Computed values

DFT-PBEsol run on trigonal Cd4 Hg1 S6 Zn1 (space group P3m1, No. 156), neutral cadmium vacancy (VCd) (site 4 of 4), 36 atoms per supercell, pure elements as reference finished: formation energy = 3.73 eV
DFT-HSE06 run on orthorhombic Au5 Cr3 (space group Cmmm, No. 65), manganese replacing chromium (MnCr) (next to 8 Au and 4 Cr), site fraction 1/12 (remark: not the ground state) finished: density of states within about 0.4 eV of the Fermi level = 0.293 states/eV per atom, spin polarisation near the Fermi level = 8.22 %, net spin moment of the cell = 54.22 μB, largest spin moment on one atom = 4.495 μB
vdW-DF3-opt1 run on monoclinic Ge4 Ta3 Ti3 (space group C2, No. 5), silicon replacing germanium (SiGe) (site 2 of 3), site fraction 1/12 (remark: doubtful: it includes the strain energy of another functional's geometry) finished: substitution energy = -0.36 eV
DFT-r2SCAN run on (11-20) trigonal C1 Hf1 In1 Nb1 surface (space group P-3m1, No. 164), slab thickness = 8.1 Å finished: surface energy = 2.30 J/m²
DFT-r2SCAN run on CaAlAsO (space group P63mc), (11-20) surface, 7.8 Å film finished: electron affinity = 2.21 eV
PET-OMAD-S (machine-learned potential) run on (11-20) hexagonal Cu2 Nb1 surface (space group P6/mmm, No. 191), slab thickness = 10.6 Å finished: surface energy = 2.04 J/m²
DFT-PBEsol run on Ag3CuAl3 (space group I4mm), (110) surface, 6.3 Å film (remark: doubtful) finished: density of states within about 0.2 eV of the Fermi level = 0.309 states/eV per atom
DFT-r2SCAN run on rhombohedral La3 Ru2 (space group R-3c, No. 167), potassium replacing lanthanum (KLa), site fraction 1/18 finished: density of states within about 0.4 eV of the Fermi level = 0.586 states/eV per atom
DFT-PBEsol run on orthorhombic Br4 Cl4 Mg1 Na4 Zn1 (space group Immm, No. 71) finished: formation energy = -1.62 eV per atom
DFT-r2SCAN run on SrMg2PtIn (space group I4mm), (100) surface, 10.9 Å film finished: mean distance to the nearest neighbour = 2.777 Å, distance between the film's outermost nuclei = 9.243 Å, shortest distance between two atoms = 2.592 Å
PET-OMAD-S (machine-learned potential) run on Sc4InSe6 (space group P21/m), Zn substituting for In, 1 in 4 (remark: doubtful: a label or description may not fit the structure that was computed) finished: substitution energy = 0.17 eV
DFT-r2SCAN run on tetragonal La2 O2 Sn3 Y4 (space group I4/mmm, No. 139), neutral yttrium on the tin site (YSn) (9-fold site), calculated in a cell of 33 atoms finished: mean outward shift of the defect site's first shell of neighbours = 0.006 Å, largest shift of a host atom = 0.094 Å
r²SCAN+SOC run on tetragonal Cu1 Hf4 Pd1 (space group P4/mmm, No. 123), neutral hydrogen interstitial (H_i), calculated in a cell of 54 atoms finished: density of states within about 0.4 eV of the Fermi level = 0.618 states/eV per atom
GW (G₀W₀@r²SCAN) run on CdI2-type hafnium(IV) selenide, nickel replacing hafnium (NiHf), site fraction 1/18 finished: calculated widest gap near the Fermi level = 1.011 eV, calculated gap between filled and empty levels = 1.011 eV; vs experimental value: undoped HfSe2 (CdI2 type, P-3m1): band gap = 1.13 eV (indirect, optical absorption)
DFT-PBEsol run on orthorhombic Ca2 Ga1 P3 Pt7 (space group F222, No. 22), selenium replacing phosphorus (SeP) (4-fold site), site fraction 1/12 (remark: doubtful: it relaxed to a cell whose proportions differ from the given one's by over 8%) finished: substitution energy = 0.79 eV
DFT-PBEsol run on Ba2FeWO6 (space group Fm-3m), Ag substituting for Fe, 1 in 4 finished: density of states within about 0.4 eV of the Fermi level = 0.262 states/eV per atom, spin polarisation near the Fermi level = -83.62 %, net spin moment of the cell = 12.84 μB, largest spin moment on one atom = 3.671 μB
DFT-HSE06 run on (11-20) hexagonal B4 Hf1 Ta1 surface (space group P6/mmm, No. 191), slab thickness = 6.2 Å finished: calculated band gap = 0.00 eV
DFT (LDA) run on Li6NCl3 (space group P-3m1), (11-20) surface, 5.4 Å film finished: electron affinity = 1.89 eV
DFT-r2SCAN run on trigonal Sb2 Sc1 Y1 (space group P-3m1, No. 164), neutral interstitial antimony (Sb_i), 36 atoms per supercell, pure elements as reference finished: formation energy = 2.61 eV
DFT-r2SCAN run on beta-magnesium molybdate (space group C2/m, No. 12) finished: formation energy = -2.54 eV per atom; vs experimental value: formation enthalpy = -1401.2 kJ/mol (298 K)
DFT-PBEsol run on (100) monoclinic Co5 Cr1 surface (space group C2/m, No. 12), slab thickness = 14.7 Å (remark: doubtful) finished: density of states within about 0.2 eV of the Fermi level = 1.390 states/eV per atom, spin polarisation near the Fermi level = -40.90 %, largest spin moment on one atom = 1.384 μB
HSE03+SOC run on IrRhGe4 (space group I41/amd), (010) surface, 8.3 Å film (remark: doubtful: it includes the strain energy of another functional's geometry) finished: surface energy = 1.13 J/m²
vdW-DF2 run on monoclinic Al2 Au5 Zn2 (space group C2/m, No. 12) (remark: doubtful: it includes the strain energy of another functional's geometry) finished: formation energy = -0.12 eV per atom
DFT-r2SCAN run on monoclinic As6 B3 Ga1 In6 P4 (space group C2, No. 5) finished: formation energy = -0.09 eV per atom